First-principles data

DFT (r2SCAN) run on CrMn2Pt in No. 123, neutral interstitial O atom, vs. pure elements, 32 atoms/cell (remark: doubtful: the cell may not be fully relaxed) finished: formation energy = -3.3 eV
hybrid DFT (HSE06) run on Al4Hf2ZrC6 in No. 166, neutral Zr-on-Hf antisite, vs. pure elements, 52 atoms/cell (remark: doubtful: it includes the strain energy of another functional's geometry) finished: formation energy = 0.1 eV
DFT-PBEsol run on Y2PtIn, (110)-oriented slab, ~10 Å thick, indexed on the ordered crystal's axes, outermost In replaced by Ga finished: average nearest-neighbor distance ⟨dNN⟩ = 2.902 Å, z_max − z_min of the atomic positions = 7.473 Å, distance from a substituted site to the nearest host atom in the film = 3.084 Å
optB88-vdW run on 6H-barium ruthenium trioxide in No. 194 finished: electronic DOS in a window of about ±0.4 eV centered on the Fermi energy = 0.665 states/eV per atom